{"formula": "CrTa2V3", "sg": "R-3m", "xc": "SCAN+rVV10", "energy of formation [eV per atom]": -0.11}
{"formula": "BrCs2F4OTa", "sg": "I4mm", "xc": "SevenNet-l3i5 (machine-learned potential)", "energy of formation [eV per atom]": -2.85}